Computed values

When HfCl4 adsorbed on aminated monoclinic HfO2(001), with 3.8 bridging NH2 and 3.8 bridging OH per nm² (1.06 nm² cell) is calculated with rev-vdW-DF2//r2SCAN+rVV10 (remark: not checked against measurements; the slab has a lower form), the molecular adsorption energy, E(surface + molecule) − E(surface) − E(molecule) is -1.95 eV.
We ran optB88-vdW//r2SCAN+rVV10 on tricarbonyl(trimethylenemethane)ruthenium adsorbed on a full inhibitor layer of aniline (bound by aniline → C6H6N* + ½ H2; 3.9 per nm²) on bare (100) face of copper (1.01 nm² cell) (remark: not checked against measurements) and found that its molecular adsorption energy, E(surface + molecule) − E(surface) − E(molecule) is -0.78 eV.
When dicarbonyl(cyclopentadienyl)(ethyl)ruthenium adsorbed on a full inhibitor layer of bis(dimethylamino)dimethylsilane (bound by SiMe2(NMe2)2 + H* → SiC4H12N* + C2H7N; 2.1 per nm²), less one molecule per cell, on non-crystalline SiO2 with 4.1 surface OH groups per square nanometer (1.45 nm² cell) is calculated with r2SCAN+rVV10 (remark: not checked against measurements; one patch of a glass that a learned potential made; the reference layer relaxed to a lower form; the slab has a lower form), the molecular adsorption energy, E(surface + molecule) − E(surface) − E(molecule) is -0.77 eV.
When H2 adsorbed on TiN(111), with a full layer of O in the places of the next N, and H on one O in three, carrying the product of O-H* + Ru(EtCp)2 → O-Ru(EtCp)* + EtCpH (0.93 nm² cell) is calculated with r2SCAN+rVV10 (remark: not checked against measurements; the precursor's own reaction is doubtful; the reference surface relaxed to a lower form), the molecular adsorption energy, E(surface + molecule) − E(surface) − E(molecule) is -0.10 eV.
When H2O adsorbed on a full inhibitor layer of 1-hexyne (bound by BuCCH → C6H9* + ½ H2; 5.4 per nm²) on bare (110) face of tungsten (1.48 nm² cell) is calculated with rev-vdW-DF2//r2SCAN+rVV10 (remark: r2SCAN+rVV10 missed its lab check on layers' densities and losses), the molecular adsorption energy, E(surface + molecule) − E(surface) − E(molecule) is -0.33 eV.
We ran r2SCAN+rVV10 on tricarbonyl(trimethylenemethane)ruthenium adsorbed on a full inhibitor layer of (dimethylamino)trimethylsilane (bound by SiMe3(NMe2) → SiMe3(NMe2)*; 0.9 per nm²) on amorphous Al2O3 with 7.2 F per nm² (1.11 nm² cell) (remark: not checked against measurements; one patch of a glass that a learned potential made; the slab has a lower form) and found that its molecular adsorption energy, E(surface + molecule) − E(surface) − E(molecule) is -0.90 eV.
When trihydrido(trimethylamine)aluminium adsorbed on a full inhibitor layer of butanethiol (bound by BuSH → C4H9S* + ½ H2; 5.7 per nm²) on bare (0001) face of ruthenium (1.57 nm² cell) is calculated with r2SCAN+rVV10 (remark: not checked against measurements), the molecular adsorption energy, E(surface + molecule) − E(surface) − E(molecule) is -0.32 eV.
We ran r2SCAN+rVV10 on tetrakis(tert-butoxo)hafnium adsorbed on amorphous Si3N4 with 4.3 × 10¹⁴ F/cm² and 4.3 × 10¹⁴ NH/cm² (1.16 nm² cell) (remark: not checked against measurements; crowded by its periodic images; one patch of a glass that a learned potential made; the slab has a lower form) and found that its molecular adsorption energy, E(surface + molecule) − E(surface) − E(molecule) is -1.26 eV.
When MoO2Cl2 adsorbed on a full inhibitor layer of pinacolborane (bound by HBpin → BC6H12O2* + ½ H2; 2.6 per nm²) on bare Mo(110) (1.54 nm² cell) is calculated with optB88-vdW//r2SCAN+rVV10 (remark: not checked against measurements; its electronic state is in doubt; the adsorbed precursor is ionized, so this holds only at about one per cell), the molecular adsorption energy, E(surface + molecule) − E(surface) − E(molecule) is -1.12 eV.
We ran optB88-vdW//r2SCAN+rVV10 on MoO2Cl2 adsorbed on a full inhibitor layer of pyridine (bound by pyridine → C5H4N* + ½ H2; 5.2 per nm²) on bare TaN(100), cubic phase, distorted (1.54 nm² cell) (remark: not checked against measurements; the adsorbed precursor is ionized, so this holds only at about one per cell; the ideal slab's distortion is peculiar to this cell; the reference layer relaxed to a lower form) and found that its molecular adsorption energy, E(surface + molecule) − E(surface) − E(molecule) is -1.21 eV.
When bis(ethylcyclopentadienyl)ruthenium adsorbed on a full inhibitor layer of butanethiol (bound by BuSH + OH* → C4H9S* + H2O; 3.8 per nm²), less one molecule per cell, on model Ru native oxide: disordered RuO2 overlayer on Ru(0001), 3.8 OH per nm² (1.57 nm² cell) is calculated with optB88-vdW//r2SCAN+rVV10 (remark: not checked against measurements; its electronic state is in doubt; one patch of a glass that a learned potential made; the reference layer relaxed to a lower form), the molecular adsorption energy, E(surface + molecule) − E(surface) − E(molecule) is -1.15 eV.
When H2 adsorbed on amorphous Ta2O5 with 4.7 OH/nm² after O-H* + Mo(C6H6)2 → O-Mo(C6H6)(C6H6·H)* (1.27 nm² cell) is calculated with HSE06-D3(BJ)//r2SCAN+rVV10 (remark: not checked against measurements; one patch of a glass that a learned potential made; the slab has a lower form), the molecular adsorption energy, E(surface + molecule) − E(surface) − E(molecule) is -0.10 eV.
When H2 adsorbed on amorphous WO3 with 4.1 OH per nm² (a model of tungsten's native oxide), carrying the product of O-H* + RuCpEt(CO)2 → O-Ru(C5H5)(CO)2* + C2H6 (1.46 nm² cell) is calculated with r2SCAN+rVV10 (remark: not checked against measurements; one patch of a glass that a learned potential made; the precursor's own reaction is doubtful), the molecular adsorption energy, E(surface + molecule) − E(surface) − E(molecule) is -0.10 eV.